Computed values

compound; symmetry; system; method; remark; result
α-cristobalite SiO2(101) with 4.9 Q³ silanols/nm²; -; "S atom (in C12H15HfS; bonded to H and Hf; accepting 2 H bonds from O) of the adsorbed product of the step O-Hf(MeCp)2(OMe)* + H2S → O-Hf(MeCp)2(SH)* + MeOH (earlier: Hf(MeCp)2Me(OMe) binds at O-H and loses Me as CH4), coverage 0.61 per nm²"; r²SCAN ΔSCF on r²SCAN+rVV10 geometries; "its lab check passed, but had no case like this; the product may have lower forms"; E_B(S 2p3/2) (adsorbate-free surface E_vac = 0, calibrated to one experimental line) 167.87 eV
a-In–Ga–Zn–O with cation ratio In:Ga:Zn = 2:3:1; -; "O atom (neighbours Ga at 1.79 Å (which has 4 O), Zn at 1.91 Å (4 O), In at 2.16 Å (4 O); 3.14 Å from the defect) at an O vacancy holding one H (charge -1; as H on metal; the missing O was bonded to 1 In and 2 Ga; nearest metals Ga at 1.8 Å, Ga at 1.8 Å, In at 2.1 Å, Ga at 3.6 Å and Ga at 3.6 Å)"; r2SCAN; "not checked against measurements; a learned potential made the glass; it may ionize in a larger cell; metals trap two of the electrons, and in HSE06 such forms are almost never as stable as charge +1; without the cell's charged background, about 0.2 eV higher per unit of positive charge; with the core hole its sign may differ"; "initial-state O 1s binding energy relative to the average for oxygen in the defect-free film -0.52 eV; initial-state O 1s core-level shift (CLS) from the same atom's binding energy in the pristine structure -0.91 eV"
P at the Σ13(510)[001] symmetric tilt GB in bcc Mo; -; interstitial, 1.32 solute atoms per nm²; PBEsol + Landauer transport; "the same calculation in r2SCAN missed its lab check on pure metals' clean boundaries; the functionals differ widely on the added resistance; may not be converged"; "RA_doped − RA_clean 0.040 fΩ m²; areal resistance 0.600 fΩ m²; mean reflection coefficient for electrons 43.3 %; Landauer conductance per unit area 0.7213 ×10¹⁵ S/m²"
O interstitial defect in amorphous InGaZnO4, cooling rate = 270 K/ps; -; at a site where it rests at charge 0 as a peroxide ion, with O bonded to Zn at 2.00 Å, In at 2.09 Å, and O bonded to In at 2.12 Å, Zn at 2.27 Å, Zn at 2.32 Å; DD-PBE0; "a learned potential made the glass; not checked against measurements, and a related check on crystals missed; one site in one model; includes a lasting rearrangement of the glass"; "(2-/0) CTL below the CBM 1.52 eV; (2-/0) CTL above the VBM 1.72 eV"
clean NiAl(110); -; Ti atom (bonded to 4 I, and to Ni of the surface) of intact adsorbed TiI4, coverage 1.08 per nm²; RPBE ΔSCF on r²SCAN+rVV10 geometries; "not checked against measurements; at best metastable, as a reacted form is lower; less sure for a transition metal in a compound"; core-level Ti 2p3/2 binding-energy shift (relative to Ti bonded to 4 I in gaseous titanium tetraiodide, after adding the adsorbate-free surface's work function) -3.55 eV
V3B2; P4/mbm; -; r²SCAN + Boltzmann transport; this method missed its lab check; "ρ_a(295 K), phonon-limited 11.9 μΩ cm; ρ_c(295 K), phonon-limited 6.80 μΩ cm; directionally averaged electron-phonon resistivity at 295 K 9.54 μΩ cm"
Be; P6_3/mmc; slip by 1/3[-1-123] on the (11-22) plane; r2SCAN; -; slip vector magnitude 4.226 angstrom
bilayer of WSSe (S-W-Se from the bottom) on MoSSe (S-Mo-Se from the bottom) in AbA BaB stacking; -; sites lettered from the bottom, anions in capitals, strained to a common lattice; HSE06 on r²SCAN+rVV10 geometries; not checked against measurements; calculated electronic band gap 1.58 eV
exit-channel complex of the gas-phase WCl5 + SiCl3 → WCl4 + SiCl4 abstraction; -; triplet; PW6B95-D3(BJ)//ωB97X-D3(BJ); "not checked against measurements; strong spin-orbit coupling is left out"; 298 K enthalpy referenced to the isolated reactants -203.3 kJ mol⁻¹
gaseous Se(iPr)2; -; name: diisopropylselenium; ωB97X-D3(BJ); -; "net Hirshfeld charge on the Se atom -0.02 e; Hirshfeld charge on each isopropyl ligand 0.01 e"
Ti at the Σ5 (210)[001] symmetric tilt grain boundary in fcc Cu; -; 1.17 solute atoms per nm²; r2SCAN; this method missed its lab check; lowest segregation energy E_seg,min with respect to the most stable solute site in bulk Cu (negative if bound) -0.39 eV
GaMe3 adsorbed on TiN(111), with a full layer of NH in the places of the next N; -; coverage 1.08 per nm², intact; r²SCAN+rVV10; an idealized termination; "adsorption-induced deformation energy of the surface 0.04 eV; adsorbate contribution to the deformation energy 0.04 eV; interaction energy between the distorted adsorbate and distorted surface -0.69 eV; non-local van der Waals contribution to the adsorption energy -0.39 eV"
perovskite phase of CaTiO3; -; (111) film at +2% biaxial strain, space group Pc; PBEsol; not checked against measurements; "ω_min of the optical phonons at Γ (20-atom cell, nonanalytic term excluded) 75 cm^-1; highest Γ-point optical phonon frequency (20-atom cell, without LO-TO splitting) 781 cm^-1"
hcp Ca; P63/mmc; -; r²SCAN + Boltzmann transport; -; "ρ_a(373 K), phonon-limited 10.4 μΩ cm; ρ_c(373 K), phonon-limited 8.37 μΩ cm; directionally averaged electron-phonon resistivity at 373 K 9.62 μΩ cm"
bare W(110); -; ordered monolayer of the alkyne C20H38 (R-C≡CH → RCC* + ½ H2, R = octadecyl), 4.04 molecules per nm², 2 per cell; rev-vdW-DF2; -; "number of gauche defects in the chains 0 per cell; average number of bonds anchoring the adsorbate to the surface 6 per molecule; average distance from the adsorbate's C to the surface W atoms it is bonded to 2.21 angstrom"
Si; -; point defect V_Si, net spin 1 μB at charge -1 and 0 μB at charge -2; r2SCAN; "the spin is unsure; a lower electronic state was found; such values missed their lab check"; "relaxation energy in charge state -1, from the equilibrium geometry of charge state -2 0.12 eV; relaxation energy in charge state -2, from the equilibrium geometry of charge state -1 0.37 eV"
YRu2Si2; I4/mmm; -; RPBE + Boltzmann transport; the same calculation in r2SCAN missed its lab check; "ρ_a(373 K), phonon-limited 26.2 μΩ cm; ρ_c(373 K), phonon-limited 15.3 μΩ cm; directionally averaged electron-phonon resistivity at 373 K 21.2 μΩ cm"
a-In–Ga–Zn–O with cation ratio In:Ga:Zn = 3:1:1; -; "O atom (bonded to 2 In and 2 Zn; 2.69 Å from the defect) at an O vacancy (charge +2; the missing O was bonded to 1 In and 3 Zn; nearest metals Zn at 2.2 Å, Zn at 2.6 Å, In at 2.7 Å, Zn at 2.7 Å and Zn at 3.3 Å)"; HSE06 on r²SCAN geometries; "such values missed their lab check; a learned potential made the glass"; NQCC C_Q for ¹⁷O 5.20 MHz
the reaction Ta((CH3)3CN)* → Ta(CH3C(CH2)(CH3)N)* + H* on Al-terminated Al3Ta(110); -; -; rev-vdW-DF2; the barrier may be too low, as DFT didn't follow the whole path; "length of the breaking C-H bond in the transition state 1.51 angstrom; absolute value of the transition-state imaginary frequency, frozen slab 1034 cm^-1; net QTAIM charge on the adsorbate in the transition state -1.47 e; zero-point energy contribution to the forward activation barrier -0.16 eV"
fragmentation of adsorbed SiH3OH into SiH3 and OH adspecies on Si-terminated t-WSi2(112); -; -; rev-vdW-DF2; not checked against measurements; Δ_rE for separately adsorbed species -0.98 eV
nonpolar layered hexagonal AlN with its layers held flat and magnesium substituting for 2.08% of the cations and oxygen for 2.08% of the anions; -; stress-free, one quasi-random Al47MgN47O cell; r²SCAN+rVV10; -; "effective coordination number (ECN) of Al 4.7; average bond distance of Al to its bonded neighbors 1.944 angstrom; effective coordination number (ECN) of Mg 4.9; average bond distance of Mg to its bonded neighbors 2.053 angstrom; effective coordination number (ECN) of N 4.7; average bond distance of N to its bonded neighbors 1.945 angstrom"
aqueous binding of SO3²⁻ to [Cu(H2O)6]²⁺ yielding [Cu(SO3)(H2O)3] + 3 H2O; -; ligand, in any protonation state: sulfite; PBE0-D3(BJ)/SMD//B3LYP-D4 with no outer waters; "the same calculation in ωB97M-V/SMD missed its lab check; the method's mean absolute error on like measurements is 8.8 log units"; lg K for complex formation at 25 °C 22.0
ordered PbZr0.5Ti0.5O3; R3m; point defect P_i; HSE06; "a lower state may be missing; the guest may have taken a host atom's site; the host's gap is unsure; this method missed its lab check"; "(3-/3+) CTL above the VBM 2.94 eV; (3-/3+) CTL below the CBM 0.99 eV"
transition state for the gas-phase abstraction reaction SiH2Cl2 + CF3 → SiHCl2 + CHF3; -; doublet path; ωB97X-D3(BJ); -; "imaginary frequency magnitude 1128 cm^-1; Hirshfeld partial charge summed over the first reactant's atoms 0.02 e; net spin population on the first reactant fragment 0.37"
benzene adsorbed on bare α-Al2O3(0001); -; coverage 0.73 per nm², intact; r²SCAN+rVV10; -; ΔE_ads (negative means binding) -1.01 eV
wurtzite Al0.75Sc0.25N with P on 4.17% of the anion sites; -; stress-free, one quasi-random Al36Sc12P2N46 cell; r²SCAN+rVV10; not checked against measurements; "a-axis lattice constant 3.252 angstrom; unit-cell edge c 5.033 angstrom"
V_O in TiN(001)/m-HfO2(010)/TiN(001) with 3.7×10¹⁴ cm⁻² extra O; -; 4.7 Å from the electrode's outer plane at interface 1, in the monoclinic HfO2, at a site bonded to 3 Hf, 9.4×10¹³ per cm²; LAK; "one site in one model; includes a wider rearrangement of the stack; not checked against measurements"; "E^f at E_F of the metal electrode, vs. O2 molecules 4.86 eV; electrode scavenging energy for this O, substituting an interior N that is pushed to or towards the interface, negative if favorable 6.13 eV; scavenging energy for moving this site's O into an existing N vacancy in the electrode (negative = favourable) 0.67 eV; segregation energy of this site's O to the nearer interface (negative = segregation favored) 2.58 eV"
isolated system of one neutral carbon atom and one neutral lanthanum atom; -; lowest electronic state found, positive if the La end is positive; scalar-relativistic r²SCAN; -; "dipole moment at a separation of 1 Å 1.59 D; dipole moment at a separation of 1.1 Å 3.88 D; dipole moment at a separation of 1.2 Å 3.90 D; dipole moment at a separation of 1.3 Å 4.87 D; dipole moment at a separation of 1.4 Å 5.50 D; dipole moment at a separation of 1.5 Å 5.89 D"
4H-SiC; P63mc; Ca on Si's site, on the quasi-cubic site of Si, net spin 1 μB at charge -1 and 0 μB at charge -2; r2SCAN; "from an extrapolated curve; such barriers missed their lab check, and real ones can be far lower"; hole capture barrier E_b (classical, CCD, initial charge state q = -2) 1.70 eV
CrB-type HfAl; Cmcm; (110) top surface, current along [001], single crystal with fully diffuse surfaces; r²SCAN + a Boltzmann size-effect model; "not checked against measurements; its bulk resistivity comes from a calculation that missed its lab check"; "thin-film resistivity at 295 K and 5 nm thickness 51.9 μΩ cm; thin-film resistivity at 295 K and 10 nm thickness 44.5 μΩ cm; thin-film resistivity at 295 K and 20 nm thickness 40.5 μΩ cm"
CH3CH2CH3 adsorbate on Rh(111); -; -; rev-vdW-DF2; this method missed its lab check; "binding energy to the surface (negative if bound) -0.43 eV; reaction energy of formation from gaseous CH4 and gaseous H2 0.91 eV"
amorphous In-Ga-Zn oxide (In:Ga:Zn = 4:2:3); -; "In atom (bonded to 6 O; 2.65 Å from the defect) at an O vacancy holding one H (charge -1; as H on metal; the missing O was bonded to 1 In, 1 Ga and 1 Zn; nearest metals Ga at 1.4 Å, In at 1.8 Å, Zn at 2.2 Å, In at 3.2 Å and Zn at 3.3 Å)"; r2SCAN; "such values missed their lab check, which had only other elements; a learned potential made the glass; it may ionize in a larger cell; metals trap two of the electrons, and in HSE06 such forms are almost never as stable as charge +1"; "¹¹⁵In C_Q -134 MHz; asymmetry parameter η of the electric field gradient tensor 0.71"